Ba₃AlInO₆ (#63) | DFT (PBEsol) | ΔH_mix relative to Ba₃In₂O₆ (I4/mmm) and Ba₃Al₂O₆ (I4/mmm) -13.57 meV per atom